Computed values

r2SCAN+rVV10 run on Cs2RbK2CuSb2 (R-3m) finished: Cu–Sb nearest-neighbor distance = 2.50 Å, K–Sb nearest-neighbor distance = 3.53 Å, Cs–Cu nearest-neighbor distance = 3.61 Å, Rb–K nearest-neighbor distance = 3.79 Å